First-principles data

Calculations on a Be-on-Cu substitution (Be_Cu) (5-fold site) in mcbirneyite (V2Cu3O8) (1 in 6) with HSE06 (remark: doubtful: it includes the strain energy of another functional's geometry) yield a ΔE_sub of -3.02 eV.

With B1WC, we obtain for Zr substituting for Ta (site 2 of 2) in BiTaO4 (P-1) (1 in 4) (remark: doubtful) a total spin moment per cell of 0.500 Bohr magnetons and a maximum local spin moment of 0.104 Bohr magnetons.

Calculations on a (001) film of Y5Ir2 (about 7 Å thick) with PBEsol yield an a of 6.437 Å, a b of 8.446 Å, a mean nearest-neighbour distance of 2.701 Å and a vertical distance between the top and bottom atoms of 5.705 Å.

Calculations on an As-on-Sn substitution (As_Sn) in cubic intermetallic Ti3Sn (Pm-3m) (1 in 8) with r²SCAN yield a ΔE_sub of -0.76 eV.